Calculated properties

[r2SCAN] K3MgTiBr9 (potassium magnesium titanium bromide) (space group P63, #173): density = 3.38 g/cm³, energy above competing phases = 16 meV/atom, cohesive energy = 3.21 eV/atom
[r2SCAN] Na3Li9Ag6BiSb5 (space group P-4m2, #115): density = 5.72 g/cm³, energy above competing phases = 28 meV/atom, cohesive energy = 2.53 eV/atom
[r2SCAN+rVV10] BaLaThCu3Sb4 (space group R3m, #160): density = 7.28 g/cm³, energy above competing phases = 83 meV/atom, cohesive energy = 4.41 eV/atom, states at Fermi level = 0.15 per eV per atom
[r2SCAN+rVV10] SrCa3Sb4S8F4 (space group P1): density = 4.03 g/cm³, energy above competing phases = 1 meV/atom, cohesive energy = 4.36 eV/atom
[r2SCAN] LiInO2 (space group I41/amd): density = 5.86 g/cm³, energy above competing phases = -42 meV/atom, cohesive energy = 4.36 eV/atom
[r2SCAN] M-YTaO4: density = 7.54 g/cm³, energy above competing phases = -62 meV/atom, cohesive energy = 7.47 eV/atom [expt.: YTaO4 (phase not stated): density = 7.5 g/cm³ (Nb-activated phosphor)]
[PBEsol] alpha-TiO: density = 5.08 g/cm³, energy above competing phases = 62 meV/atom, states at Fermi level = 0.36 per eV per atom [expt.: density = 4.93 g/cm³ (α, monoclinic, theoretical density)]
[r2SCAN+rVV10] Sc3AsSe3 (space group I4132, #214): density = 4.62 g/cm³, energy above competing phases = 8 meV/atom, cohesive energy = 5.26 eV/atom
[r2SCAN] La6Ni6P17 (lanthanum nickel phosphide) (space group I-43m, #217): density = 5.37 g/cm³, energy above competing phases = -23 meV/atom, cohesive energy = 4.80 eV/atom, states at Fermi level = 0.21 per eV per atom
[r2SCAN+rVV10] Pt7S8 (platinum sulfide) (space group Pmmm, #47): density = 9.56 g/cm³, energy above competing phases = 76 meV/atom, cohesive energy = 4.92 eV/atom, states at Fermi level = 0.22 per eV per atom
[r2SCAN+rVV10] Y2AsTe (space group R-3m, #166): density = 5.92 g/cm³, energy above competing phases = 13 meV/atom, cohesive energy = 5.34 eV/atom, states at Fermi level = 0.38 per eV per atom
[PBEsol] Sc3ZnO (scandium zinc oxide) (space group Pm-3m, #221): density = 4.48 g/cm³, energy above competing phases = -71 meV/atom, states at Fermi level = 0.41 per eV per atom
[r2SCAN] PtSnO4 (platinum tin oxide) (space group I41md, #109): density = 9.10 g/cm³, cohesive energy = 4.61 eV/atom
[r2SCAN] MgCu2 (space group P63/mmc): density = 5.97 g/cm³, energy above competing phases = -54 meV/atom, cohesive energy = 3.29 eV/atom, states at Fermi level = 0.34 per eV per atom [expt.: MgCu2 (phase not stated): density = 5.8317 g/cm³ (single crystal, 80 K)]
[r2SCAN+rVV10] MgAl2Te4 (magnesium aluminum telluride) (space group P-42m, #111): density = 4.36 g/cm³, energy above competing phases = 17 meV/atom, cohesive energy = 3.43 eV/atom
[r2SCAN] Pd3CuH4 (palladium copper hydride) (space group Pbam, #55): density = 9.26 g/cm³, energy above competing phases = 74 meV/atom, cohesive energy = 3.21 eV/atom, states at Fermi level = 0.18 per eV per atom
[r2SCAN] intermetallic ZrHg3 (space group Pm-3m, #221): density = 13.44 g/cm³, energy above competing phases = 6 meV/atom, cohesive energy = 1.88 eV/atom, states at Fermi level = 0.80 per eV per atom
[r2SCAN] PbMo6S8 Chevrel phase: density = 5.99 g/cm³, energy above competing phases = -14 meV/atom, cohesive energy = 4.81 eV/atom, states at Fermi level = 0.54 per eV per atom [expt.: density = 6.18 g/cm³ (Chevrel)]
[r2SCAN] ordered W0.25Mo0.75Re (space group C2, #5): density = 16.45 g/cm³, energy above competing phases = 52 meV/atom, cohesive energy = 6.85 eV/atom, states at Fermi level = 0.93 per eV per atom
[r2SCAN] NaTaO2 (sodium tantalum oxide) (space group P63/mmc, #194): density = 9.02 g/cm³, energy above competing phases = 24 meV/atom, cohesive energy = 6.11 eV/atom
[r2SCAN] CoBO3 (space group R-3c, #167): density = 5.01 g/cm³, energy above competing phases = 42 meV/atom, cohesive energy = 5.78 eV/atom
[r2SCAN+rVV10] ordered Sn0.5Si0.5S2 (space group C2/m, #12): density = 3.37 g/cm³, energy above competing phases = 50 meV/atom, cohesive energy = 4.02 eV/atom
[r2SCAN+rVV10] InSbS3 (space group R3m, #160): density = 4.74 g/cm³, energy above competing phases = 53 meV/atom, cohesive energy = 3.44 eV/atom
[r2SCAN] Li2TiO2 (lithium titanium oxide) (space group P63/mmc, #194): density = 3.72 g/cm³, energy above competing phases = 107 meV/atom, cohesive energy = 4.94 eV/atom
[r2SCAN+U] CuNiF6 (copper nickel fluoride) (space group P-1, #2): density = 4.56 g/cm³, energy above competing phases = 24 meV/atom
[r2SCAN+rVV10] Nb5O8F7 (space group C2/m, #12): density = 3.94 g/cm³, energy above competing phases = 11 meV/atom, cohesive energy = 6.27 eV/atom, states at Fermi level = 0.29 per eV per atom
[r2SCAN] Sm2O2(O2) (space group C2/m): density = 7.29 g/cm³, energy above competing phases = -43 meV/atom
[r2SCAN] intermetallic YMg3Zr4 (space group P4mm, #99): density = 4.53 g/cm³, cohesive energy = 3.98 eV/atom, states at Fermi level = 0.738 per eV per atom
[r2SCAN+rVV10] Rb3BaBi4O12 (rubidium barium bismuth oxide) (space group P4/mmm, #123): density = 7.74 g/cm³, energy above competing phases = 2 meV/atom, cohesive energy = 3.97 eV/atom, states at Fermi level = 0.05 per eV per atom
[r2SCAN] CeHf7O16 (cerium hafnium oxide) (space group P-1, #2): density = 9.55 g/cm³, energy above competing phases = 33 meV/atom, cohesive energy = 7.67 eV/atom
[r2SCAN+U] Ba2NiO3 (barium nickel oxide) (space group Immm, #71): density = 6.11 g/cm³, energy above competing phases = 43 meV/atom
[r2SCAN] ZnTiN2 (zinc titanium nitride) (space group I-42d, #122): density = 4.91 g/cm³, energy above competing phases = 11 meV/atom, cohesive energy = 4.99 eV/atom